Simulation summary

- ordered Hf0.5Zr0.5O2 (space group Pc), Zn-on-Hf substitution, ordered alloy, lowest-energy configuration for each charge state: r²SCAN (remark: not checked against measurements) relaxation volume (charge -2, Fermi level at the valence band top) 2.9 Å³, relaxation volume (charge -2, Fermi level at the conduction band bottom) -1.2 Å³, slope of the formation energy with tensile biaxial strain in the (001) plane (charge -2, Fermi level at the valence band top) -23 meV/%, slope of the formation energy with tensile strain under uniaxial stress along [100] (charge -2, Fermi level at the valence band top) 28 meV/%
- OsI3⁺ formation from gas-phase OsI4 (e⁻ + OsI4 → OsI3⁺ + I + 2e⁻): B2GP-PLYP-D3(BJ)//ωB97X-D3(BJ) (remark: not checked against measurements) thermochemical threshold energy at 0 K 10.29 eV
- 4H-SiC (space group P63mc), P on Si's site next to a vacancy of Si, 4H polytype, charge -2, spin 1/2, on the hexagonal site of Si and the quasi-cubic site of Si, about C1 symmetry, nucleus: C with 3 Si at 1.83 Å, with the most spin: PBEsol on HSE06 geometries isotropic ¹³C hyperfine coupling a 74.2 MHz, axial ¹³C hyperfine coupling b (A∥ = a + 2b) 43.4 MHz, net spin on the atom (in its Voronoi cell) 0.497 electrons
- α-germanium, H-Sn pair (H_i–Sn_Ge), overall spin moment 0 μB when the defect charge is +1, 1 μB when it is 0, metastable arrangement when it is 0: HSE (remark: one charge is never the lowest (negative U); the pair isn't bound at some charges; depends on the cell's size) transition level above valence band (+1/0) 0.72 eV, transition level below conduction band (+1/0) 0.08 eV
- cyclic adsorbate cyclo[SiSiSi] on a Ru(10-15) slab: rev-vdW-DF2 (remark: an adsorbate's atoms are at most weakly bonded to each other) shortest bond from adsorbate Si to surface Ru 2.43 Å, longest Si-Si bond length within the adsorbate 2.83 Å
- amorphous oxide of Ga and Zn in the atomic ratio 1:1, Zn atom (bonded to 4 O at 1.92 to 2.10 Å), sample 2, generated by quenching, no defect introduced: LAK on r2SCAN geometries (remark: such values missed their lab check; a learned potential made the glass) quadrupole coupling C_Q of ⁶⁷Zn 19.4 MHz
- near-interface O vacancy in Al2O3/GaN(0001), N-face (000-1) GaN/a-Al2O3 interface 2, site 2.9 Å into the Al2O3, bonded to 3 Al: r²SCAN (remark: one site in one model; a metastable level in HSE06; the same calculation in HSE06 missed its lab check) transition level above valence band of GaN (+1/0) 0.84 eV
- bare Al(111), surface Al atom (bonded to 9 Al, and to B of the adsorbate; 0.2 Å above the adsorbate-free surface's top heavy atom) beside intact adsorbed BCl3, coverage 0.91 per nm²: r2SCAN+rVV10 shortest bond length Al-Al 2.81 Å, longest bond length Al-Al 2.97 Å, bond length Al-B (to the adsorbate) 2.22 Å
- reaction Al(acac)I* → AlI* + acac* on Al-terminated θ-CuAl2(001), acac: acetylacetonate: harmonic transition-state theory on rev-vdW-DF2 (remark: this method missed its lab check on barriers; the surface itself rearranges) log10 of the forward rate constant in s⁻¹ (200 °C) 1.9, log10 of the forward rate constant in s⁻¹ (300 °C) 3.9, log10 of the forward rate constant in s⁻¹ (400 °C) 5.2, log10 of the backward rate constant in s⁻¹ (300 °C, per site at unit coverages) 6.7
- adsorbed PF3 on the Ru/Si-terminated (110) surface of CsCl-type RuSi: rev-vdW-DF2 (remark: this method missed its lab check) adsorption energy (negative if bound) -1.55 eV, formation energy (against HF(g), PH3(g) and H2(g)) -2.96 eV
- bare Mo(110), reaction C3H7Si* → C3H7* + Si* at a full inhibitor layer of trichloro(propyl)silane (bound by Si(nPr)Cl3 → SiC3H7* + 3 Cl*; 2.0 per nm²), 1.54 nm² cell: transition-state theory on r2SCAN+rVV10 (remark: this method missed its lab check on layers' densities and losses; other bonds change too) Arrhenius activation energy of the forward reaction (250 °C) 2.01 eV, log10 of the prefactor of the forward reaction in s⁻¹ (250 °C) 13.3, log10 of the rate constant of the forward reaction in s⁻¹ (250 °C) -6.0, log10 of the forward rate per site in s⁻¹, ignoring the reverse reaction (250 °C) -6.0
- SiBr2Cl_ads → SiBrCl_ads + Br_ads on silicon-terminated Mo3Si(110): RPBE//rev-vdW-DF2 (remark: not checked against measurements) reaction energy (each species adsorbed separately) 0.00 eV
- PdSb2 (palladium diantimonide) (space group Pa-3), crystal structure from r2SCAN: r²SCAN ballistic conductance per area (across the (001) plane) 0.240 ×10¹⁵ S/m², ballistic conductance per area (across the (110) plane) 0.245 ×10¹⁵ S/m², ballistic conductance per area (across the (111) plane) 0.245 ×10¹⁵ S/m²
- Al vacancy on Al-terminated L12 Al3Zr(110), non-reconstructed surface, lowest-γ termination: GGA-PBEsol (remark: not checked against measurements) effective formation energy (against the bulk, stoichiometric crystal at 300 °C) 0.41 eV
- interstitial C at the coincidence interface of tetragonal MoSi2(110) with bcc Ta(110), solute coverage 1 atom per 1.06 nm², 3:7 coincidence cell, 24.7° rotation, Ta strained 1.4% and -3.1%: r²SCAN (remark: this method missed its lab check; an idealized interface, with no sites tried inside the Ta; the conductor would break within itself first) Rice-Wang change in the work of separation per solute atom (negative if embrittling) (solute on the MoSi2 fracture surface) 0.72 eV, change in the work of separation per area (solute on the MoSi2 fracture surface) 0.11 J/m²
- InGaZnO4 (R3m) with Ge on 11.1% of the Ga sites (1.4×10²¹ cm⁻³), crystal with Ga and Zn in separate layers, periodic array of neutral dopants, at the undoped r2SCAN lattice, no spin-orbit coupling: HSE06 on r2SCAN geometries (remark: not checked against measurements) band velocity relative to the undoped band's (corrected for the array's band folding, at the Fermi surface) 1.03, spectral weight kept by the unfolded band (at the Fermi surface) 98 %, share of the band on Ge (at the Fermi surface) 3.9 %, share of the band on the replaced atom before doping (at the Fermi surface) 1.8 %
- the reaction 2 Ni(dmap)2(g) + SiH3N(CH3)2(g) → Ni2Si(s) + 4 CH3N(CH3)CH2C(CH3)O(g) + CH3NCH2(g) + 4 H2(g), dmap: 1-dimethylamino-2-propoxide: r2SCAN+rVV10//rev-vdW-DF2 (remark: this method missed its lab check, putting depositions too far uphill) electronic reaction energy 2.64 eV, reaction free energy with each gas at 1 bar (200 °C) -3.23 eV, reaction free energy with each gas at 1 bar (300 °C) -4.26 eV, reaction free energy with each gas at 1 bar (400 °C) -5.30 eV
- amorphous InGaZnO4 of low density (4.75 g/cm³), In atom (bonded to 6 O; 3.62 Å from the defect) at an O vacancy holding one H (charge +1; as H on metal; the missing O was bonded to 1 In, 1 Ga and 2 Zn; nearest metals Zn at 1.7 Å, Zn at 1.9 Å, Ga at 2.2 Å, In at 2.5 Å and Zn at 3.1 Å): HSE06 on r2SCAN geometries (remark: such values missed their lab check, which had only other elements; a learned potential made the glass; the sign means little, as η is near 1) quadrupole coupling C_Q of ¹¹⁵In -187 MHz
- Si2H6(ads) → SiH3SiH2(ads) + H(ads) on acetylacetonate-covered Rh(111) (1.9 ligands/nm²), 1.57 nm² cell, acac: acetylacetonate: RPBE//rev-vdW-DF2 (remark: not checked against measurements; an adsorbed state may be short-lived; only a state on top of the layer, and a chemisorbed one may have been missed; it may split as it lands; a bond is so stretched that an adsorbate may be little more than its pieces) reaction energy (each species adsorbed separately) -3.15 eV
- bridged organosilica glass (SiCOH) with 25% CH2 and 75% O bridges (simulated as Si32C16O48H32), one NO molecule, at one cell's bottleneck, in a ring of 7 Si, 1 C and 6 O atoms, centred 2.06 Å from the nearest atom of the undisturbed glass, closest contact O to H 2.13 Å, at the transition state: r2SCAN+rVV10 (remark: the glass is a bond-switching model; the search can miss sites where the gas takes an electron or reacts) harmonic wavenumber of the guest with the glass held still (highest mode) 1990 cm-1, harmonic wavenumber of the guest with the glass held still (2nd highest mode) 280 cm-1, harmonic wavenumber of the guest with the glass held still (3rd highest mode) 210 cm-1, harmonic wavenumber of the guest with the glass held still (4th highest mode) 130 cm-1, harmonic wavenumber of the guest with the glass held still (5th highest mode) 100 cm-1
- low-k organosilicate glass (SiCOH) with a 2:3 CH3:Si ratio (Si27C18O45H54 supercell), one CO molecule: PBE0-D3(BJ) on r2SCAN+rVV10 geometries (remark: not checked against measurements; the glass is a bond-switching model) solution energy at the lowest site (from the free gas, negative if bound, median over 5 cells) -0.25 eV
- Si-terminated CoSi2(111) slab with Ge substituted at one Si site 6.1 Å below the surface: RPBE on rescaled rev-vdW-DF2 geometries (remark: the same calculation in rev-vdW-DF2 missed its lab check on pure metals; the thin clean slab is slightly more stable with its upper planes slid) substitution energy (Ge taken from solid Ge, Si returned to solid Si) 0.73 eV
- nonpolar orthorhombic Pbcn polymorph of HfO2 at cation fractions of 3.12% Sc and 3.12% Ta, σ = 0, single SQS configuration, Hf30ScTaO64: r²SCAN (remark: not checked against measurements) energy relative to the polar Pca21 phase 13.8 meV per formula unit
- the gas-phase dissociation HfCpBr → HfBr + Cp: PBE0-D3(BJ)//ωB97X-D3(BJ) (remark: not checked against measurements; a ground state's spin is unsure) bond dissociation energy at 0 K 4.75 eV
- Si2N2O on Si(001), N atom (bonded to 3 Si at 1.72 to 1.77 Å; 3.2 Å into the amorphous Si2N2O from the interface) in a stack: HSE06 ΔSCF (remark: atoms' shifts narrowly missed their lab check; one small model of the interface) core-level N 1s binding-energy shift (relative to the mean line inside the amorphous Si2N2O) 0.00 eV
- the gas-phase dissociative ionization e⁻ + InCl(NMe2)2 → InCl(NMe2) + NMe2⁺ + 2 e⁻: ωB97M-V//ωB97X-D3(BJ) (remark: not checked against measurements; a ground state's spin is unsure; the ion is taken intact, though it has a lower isomer) thermochemical threshold energy at 0 K 11.03 eV
- non-crystalline In–Ga–Zn oxide with [In]:[Ga]:[Zn] = 3:1:2, In atom (bonded to 5 O; 3.54 Å from the defect) at interstitial H (charge -1; as H on metal; nearest metals Ga at 1.6 Å, In at 2.2 Å, Zn at 3.2 Å, Zn at 3.3 Å and Zn at 3.3 Å): r²SCAN (remark: not checked against measurements; a learned potential made the glass; usually not the lowest form at this charge; without the cell's charged background, about 0.2 eV higher per unit of positive charge; with the core hole its sign may differ) initial-state In 1s binding-energy shift (relative to its element's mean in the defect-free film) -0.18 eV, initial-state In 1s binding-energy shift (relative to the same atom without the defect) -0.18 eV
- PhSH adsorbed on amorphous Al2O3 with 7.2 OH per nm², associative (non-dissociative) adsorption at 0.90 nm⁻²: ωB97M-V//r2SCAN+rVV10 (remark: not checked against measurements; one small patch, and a learned potential made the glass; the surface is metastable, as it has a lower form) adsorption energy (negative if bound) -1.13 eV
- dried non-crystalline SiO2 with strained, surface-exposed Si and free OH at an areal density of 1.4 nm⁻², Si atom (in C6H16NSi; bonded to 2 H and N, and to O of the surface) of reacted SiH3(NiPr2) (split into C6H16NSi (on O) and H (on Si)), adsorbed at a surface density of 0.69 × 10¹⁴ per cm²: PBEsol ΔSCF on r2SCAN+rVV10 geometries (remark: not checked against measurements; one small patch, and a learned potential made the glass; the surface is metastable, as it has a lower form; other products may be lower) core-level Si 2p3/2 binding-energy shift (relative to Si bonded to 3 H and N in gaseous SiH3(NiPr2)) 0.35 eV
- W (110), bare, MoCl5 adsorbed on a full inhibitor layer of (dimethylamino)dimethyl(octyl)silane (bound by SiMe2(nOct)(NMe2) → SiC11H26N* + CH3*; 1.3 per nm²), less one molecule per cell,, 1.48 nm² periodic slab model: rev-vdW-DF2//r2SCAN+rVV10 (remark: not checked against measurements; the inhibitors move aside, over an unknown barrier) molecular adsorption energy (negative if bound) -6.33 eV
- parallel-aligned 2L InSe under interlayer sliding from AbbA-BccB to AbbA-CaaC stacking, stacking written from the bottom layer up, anion sites capitalized: rev-vdW-DF2 (remark: not checked against measurements) lattice constant (fixed at the lone layer's) 4.035 Å, change in the electrostatic potential step (vacuum above minus below) 19.0 mV, switchable 2D polarization (half the magnitude of the change in the vertical dipole per area) 0.084 pC/m, 2D elastic constant C11 of one layer 51.9 N/m, 2D elastic constant C12 of one layer 13.9 N/m
- F interstitial in an amorphous Ga-Zn mixed oxide (Ga:Zn = 2:1 by moles of metal), q = -1, fluoride, d(F–Ga) = 1.91 Å, d(F–Zn) = 1.96 Å: r²SCAN (remark: a learned potential made the glass) highest harmonic wavenumber of the defect's atoms, with the host held 459 cm-1, Bader charge of that F -0.80 e